First-principles data

We ran PET-OMAD-S (machine-learned potential) on monoclinic ordered Cd₀.₂₅Mg₀.₇₅Te (Pm) and found that its bulk elastic modulus is 37 GPa. We ran PET-OMat-S (machine-learned potential) on SnGe2Si5 (Amm2) and found that its bulk elastic modulus is 70 GPa. We ran PET-MAD-S 1.6 (machine-learned potential) on orthorhombic ordered Hf₀.₅Zr₀.₂₅Ti₀.₂₅N (Cmmm) and found that its bulk elastic modulus is 225 GPa. When cubic ordered Si₀.₁₂₅Ge₀.₈₇₅ (P4̄3m) is calculated with DFT (PBEsol), the bulk elastic modulus is 72 GPa. In experiments on AgI (F-43m), the bulk modulus is 24.3 GPa (zincblende). We ran MACE-MPA-0 (machine-learned potential) on cubic AgI (F4̄3m) and found that its bulk elastic modulus is 25 GPa. When orthorhombic FePtNi₂ (Cmmm) is calculated with PET-OMat-S (machine-learned potential), the bulk elastic modulus is 185 GPa. We ran PET-OMAD-S (machine-learned potential) on rhombohedral ordered GaAs₀.₂Sb₀.₈ (R3m) and found that its bulk elastic modulus is 51 GPa. When monoclinic ordered Sn₀.₅Ge₀.₅SSe (Pm) is calculated with PET-OMat-S+D3(BJ) (machine-learned potential), the bulk elastic modulus is 38 GPa. When Al3InO6 (Cm) is calculated with SevenNet-l3i5 (machine-learned potential), the bulk elastic modulus is 160 GPa. When cubic Sr₂SbVO₆ (Fm3̄m) is calculated with PET-OMat-S (machine-learned potential), the bulk elastic modulus is 151 GPa. We ran DFT (r2SCAN) on chalcopyrite BeGeAs₂ and found that its bulk elastic modulus is 78 GPa. We ran Stillinger-Weber (force field) on rhombohedral ordered Hg₀.₆Zn₀.₄Se₀.₂Te₀.₈ (R3m) and found that its bulk elastic modulus is 48 GPa. When V2CO (R-3m) is calculated with PET-OMat-S (machine-learned potential), the bulk elastic modulus is 188 GPa. We ran DFT-LDA on tetragonal Cs₃TaO₈ (I4̄2m) and found that its bulk elastic modulus is 40 GPa. When triclinic Ta₂NbW₃C₅ (P1) is calculated with PET-MAD-S 1.6 (machine-learned potential), the bulk elastic modulus is 302 GPa. When cubic ordered InSb₀.₂₅P₀.₇₅ (P4̄3m) is calculated with DFT-LDA, the bulk elastic modulus is 62 GPa. When triclinic ordered In₀.₆Al₀.₄As₀.₈Sb₀.₁P₀.₁ (P1) is calculated with PET-MAD-S 1.6 (machine-learned potential), the bulk elastic modulus is 59 GPa. We ran GFN1-xTB (tight binding) on trigonal PbGe₂Si₉C₁₂ (P3m1) and found that its bulk elastic modulus is 191 GPa. When monoclinic ordered W₀.₅Mo₀.₅SSe (Pm) is calculated with PET-MAD-S 1.6+D3(BJ) (machine-learned potential), the bulk elastic modulus is 52 GPa. We ran DFT (PBEsol) on HfZrN (Pmn21) and found that its bulk elastic modulus is 192 GPa. When monoclinic Tl₃AsSeS₂ (Cm) is calculated with PET-OMAD-S (machine-learned potential), the bulk elastic modulus is 25 GPa. We ran PET-MAD-S 1.6+D3(BJ) (machine-learned potential) on Hf4TiSe10 (C2/m) and found that its bulk elastic modulus is 37 GPa. When cubic Ag₃CuI₄ (P4̄3m) is calculated with PBE+D3, the bulk elastic modulus is 33 GPa. We ran DFT (PBEsol) on rhombohedral ordered CaInSb₀.₇₅As₀.₂₅ (R3m) and found that its bulk elastic modulus is 40 GPa. When orthorhombic ordered Sn₀.₅Si₀.₅O₂ (Cmmm) is calculated with rigid-ion Morse (force field), the bulk elastic modulus is 259 GPa. We ran PET-MAD-S 1.6 (machine-learned potential) on monoclinic Sn₂Sc₂Te₅ (Cm) and found that its bulk elastic modulus is 36 GPa. We ran DFT-LDA on Mg2PbO4 (Fd-3m) and found that its bulk elastic modulus is 146 GPa. Experimentally, Al (Fm-3m) has a bulk modulus of 70 GPa. We ran PET-MAD-S 1.6 (machine-learned potential) on fcc Al and found that its bulk elastic modulus is 83 GPa. When monoclinic ordered Hf₂.₅Zr₀.₅Al₀.₅Ga₀.₅N (Cm) is calculated with PET-MAD-S 1.6 (machine-learned potential), the bulk elastic modulus is 130 GPa. We ran DFT (PBEsol) on InAl2GaO6 (R3) and found that its bulk elastic modulus is 211 GPa. When rhombohedral CdGeCl₆ (R3) is calculated with SevenNet-l3i5+D3(BJ) (machine-learned potential), the bulk elastic modulus is 14 GPa. When MgSiO3 (akimotoite) is measured, the bulk modulus is 212 GPa (adiabatic). We ran SevenNet-l3i5 (machine-learned potential) on monoclinic MgSiO₃ (C2/m) and found that its bulk elastic modulus is 119 GPa.